Simulation summary

Cd5OSe4 in I4/mmm; MACE-MPA-0 (machine-learned potential); min. optical phonon freq. at Γ (imag. as negative) -147.4 cm^-1
PtO in P42/mmc, on the lattice of PdO; AM05; min. optical phonon freq. at Γ (imag. as negative) 135.7 cm^-1
Ge7Si in Amm2, +2.25% shear strain between [001] and [100]; Tersoff (force field); min. optical phonon freq. at Γ (imag. as negative) 109.1 cm^-1
Ba2ZrSnO6 in P4/mmm; rigid-ion Morse (force field); min. optical phonon freq. at Γ (imag. as negative) 96.54 cm^-1